First-principles data

When the (0 0 1) Tl2ReCl2Br4 surface (C2/m, monoclinic) (11.8 Å film) is calculated with PBEsol (remark: not the ground state), the magnetic moment is 0.3 μB per atom.

When the (1 0 0) CuSbSe surface (Pmn21, orthorhombic) (3.8 Å film) is calculated with vdW-DF-cx, the calculated lowest direct band-gap energy E_dir is 0.592 eV.

When the (0 1 0) Li5NBr2 surface (Immm, orthorhombic) (12.0 Å film) is calculated with HSE06, the calculated band-gap energy is 2.1 eV.

We ran r2SCAN+D3(BJ) on ordered TaSe1.5S1.5 (Pm, monoclinic) and found that its cell volume per atom is 20 Å³ per atom.